{"formula": "PbGe3", "sg": "R3m, #160", "xc": "r2SCAN", "cell volume per atom [Å³ per atom]": 27.2}
{"formula": "GdCN2F", "sg": "Cmcm, #63", "xc": "SevenNet-0 (machine-learned potential)", "cell volume per atom [Å³ per atom]": 12.5}
{"formula": "Ni5Fe3", "sg": "R-3m, #166", "case": "-0.8% isotropic strain within the (0001) plane", "xc": "PBEsol", "relative change in the (0001) interplanar spacing [%]": 0.409}
{"formula": "In2Ti2O7", "sg": "C2/m", "xc": "PBEsol", "cell volume per atom [Å³ per atom]": 13.6}
{"formula": "Ni5B2", "sg": "Cmmm, #65", "xc": "rVV10", "ΔEf [eV/atom]": -0.07}
{"formula": "AlHgY2", "sg": "P4/mmm, #123", "xc": "PET-OMat-S (machine-learned potential)", "min. optical phonon freq. at Γ (imag. as negative) [cm-1]": 78.61}
{"formula": "Hg6Ag2Sr", "sg": "Immm, #71", "xc": "HSE06", "ΔEf [eV/atom]": -0.13}
{"formula": "Li2V2Se3S", "sg": "P3m1", "case": "on the lattice of Li2Nb2Se3S", "xc": "PBEsol", "bulk elastic modulus [GPa]": 53}